Computed values

According to DFT (r2SCAN), Pb2Ba5Te4 in R-3m, No. 166 has a formation energy of -1.71 eV/atom. At the DFT (r2SCAN) level, Mn2Pt in Cmmm shows a formation energy of -0.56 eV/atom. At the DFT (r2SCAN) level, RuZr2O6 in Pmn2_1, No. 31 shows a formation energy of -2.83 eV/atom. According to r2SCAN+rVV10, Ga2Zn2MnP4 in P222_1, No. 17 has a formation energy of -0.42 eV/atom.